We ran r2SCAN+rVV10 on rock salt ZnO with Ce on 2.08% of the cation sites and compensating vacancies on 2.08% of the cation sites (stress-free, one quasi-random Zn46CeO48 cell) and found that its effective coordination number of zinc is 5.9, its mean interatomic distance from Zn to its bonded neighbors is 2.126 angstrom, its effective coordination number of cerium is 5.9, its mean interatomic distance from Ce to its bonded neighbors is 2.225 angstrom, its effective coordination number of oxygen is 5.8 and its mean interatomic distance from O to its bonded neighbors is 2.129 angstrom.
We ran r2SCAN+rVV10 on In-substituted ZnO in the zinc blende structure, 12.5% of cation sites, charge-balanced by empty cation sites (6.25% of cation sites) (cell and ions relaxed to zero stress, single Zn39In6O48 SQS cell) and found that its effective coordination number of zinc is 3.9, its mean interatomic distance from Zn to its bonded neighbors is 1.962 angstrom, its effective coordination number of indium is 4.4, its mean interatomic distance from In to its bonded neighbors is 2.102 angstrom, its effective coordination number of oxygen is 3.7 and its mean interatomic distance from O to its bonded neighbors is 1.976 angstrom.